Calculated properties

ZrTi3SSe7 (space group No. 8) by MACE-MPA-0 (machine-learned potential) (remark: doubtful: it includes the strain energy of another functional's geometry) => formation energy -1.18 eV atom⁻¹